Simulation summary

YbAl2Ge2 (ytterbium aluminum germanide) [P-3m1, no. 164], neutral Al_i, 30-atom cell by r2SCAN-L (remark: doubtful) => N(E) within ~0.4 eV of E_F 0.179 states/eV per atom
Ca2Ru2O7 (calcium ruthenium oxide) [I4_1/amd, no. 141] by BEEF-vdW => N(E) within ~0.4 eV of E_F 0.781 states/eV per atom
Sr4NiS6 [R-3c] by PET-OMat-S (machine-learned potential) => formation energy from the elements -1.50 eV per atom
intermetallic ZrTiSn [P4/nmm, no. 129] by r2SCAN+SOC => volume 21.0 A^3/atom